Computed values

transition-state theory on optB88-vdW//r2SCAN+rVV10 (no better than guessing on published processes) run on clean W(110) vs. amorphous SiO₂ with 4.1 OH/nm², initial uptake of (cyclopentadienyl)tris(dimethylamido)hafnium after the inhibitor benzenethiol (100 Pa; a full layer wherever it stays), precursor gas at 10 Pa (remark: r2SCAN+rVV10 missed its lab check on sticking probabilities; first steps on ideal surfaces, not a film's selectivity; one patch of a glass that a learned potential made; the slab has a lower form; this approach missed its lab check on selectivity; uptake on W(110) is rough) finished: log10 of the relative uptake rate on W(110) versus SiO₂ at 150 °C = -6.1, log10 of the relative uptake rate on W(110) versus SiO₂ at 250 °C = -7.0, log10 of the relative uptake rate on W(110) versus SiO₂ at 350 °C = -7.6